r2SCAN predicts that an O atom (bonded to 1 In, 1 Ga and 2 Zn; 3.12 Å from the defect) at interstitial H (charge +1; as a hydroxyl; nearest metals Zn at 2.4 Å, In at 2.6 Å, In at 2.7 Å, Ga at 2.9 Å and In at 3.4 Å) in low-density amorphous InGaZnO4 (5.53 g/cm³) (remark: not checked against measurements; a learned potential made the glass; includes a lasting rearrangement of the glass; without the cell's charged background, about 0.2 eV higher per unit of positive charge; with the core hole its sign may differ) has an initial-state O 1s core-level binding energy shift relative to the O average in the defect-free film of 0.03 eV and an initial-state contribution to the O 1s binding energy shift, referenced to the same atom with no defect present of 0.02 eV.
r2SCAN gives an O atom (bonded to 3 In and 1 Ga; 2.80 Å from the defect) at an O vacancy holding one H (charge -1; as H on metal; the missing O was bonded to 3 In and 1 Ga; nearest metals Ga at 2.0 Å, In at 2.3 Å, In at 2.3 Å, In at 2.8 Å and Zn at 3.5 Å) in In-Ga-Zn oxide (amorphous, 3:2:1 metal atomic ratio) (remark: not checked against measurements; a learned potential made the glass; it may ionize in a larger cell; metals trap two of the electrons, and in HSE06 such forms are almost never as stable as charge +1; includes a lasting rearrangement of the glass; without the cell's charged background, about 0.2 eV higher per unit of positive charge; with the core hole its sign may differ) an initial-state O 1s core-level binding energy shift relative to the O average in the defect-free film of 0.07 eV and an initial-state contribution to the O 1s binding energy shift, referenced to the same atom with no defect present of -0.24 eV.
r2SCAN predicts that an O atom (of a hydroxyl; neighbours In at 2.29 Å (which has 6 O), In at 2.32 Å (5 O), In at 2.37 Å (4 O); H at 0.977 Å; 0.98 Å from the defect) at interstitial H (charge -1; as a hydroxyl; nearest metals In at 2.7 Å, In at 2.8 Å, In at 2.8 Å, Ga at 2.9 Å and Zn at 3.3 Å) in amorphous In-Ga-Zn oxide (In:Ga:Zn = 3:1:2) (remark: not checked against measurements; a learned potential made the glass; it may ionize in a larger cell; metals trap two of the electrons, and in HSE06 such forms are almost never as stable as charge +1; without the cell's charged background, about 0.2 eV higher per unit of positive charge; with the core hole its sign may differ) has an initial-state O 1s core-level binding energy shift relative to the O average in the defect-free film of 1.02 eV and an initial-state contribution to the O 1s binding energy shift, referenced to the same atom with no defect present of 1.46 eV.